Calculated properties

- La2Ni2Ga (space group No. 127), (100) slab, 7.2 Å thick film: mBEEF work function φ 2.51 eV
- Na2PdCl6 (space group No. 148), two-dimensional (2D) nanosheet, layer count 3: DFT (LDA) conduction band minimum below the vacuum level 6.24 eV